Calculated properties

formula; space group; functional; remark; energy of formation [eV per atom]
PbSi5Ge6; C222, #21; SCAN; doubtful: it includes the strain energy of another functional's geometry; 0.10
Ga5NP2As2; R3m, #160; r2SCAN; -; -0.33
InSc3STe5; Cm; rVV10; -; -1.04
Ag3Ga2InSeS5; P1, #1; r2SCAN; -; -0.60
Ca2IrInO6; C2/m, #12; PBEsol; -; -1.93
Pd2Si3Ge; Pn-3m; r2SCAN; -; -0.12
Ag3TiF7; R3m, #160; BEEF-vdW; doubtful: it includes the strain energy of another functional's geometry; -2.16
SbBPAs; R3m; vdW-DF-C09; -; -0.01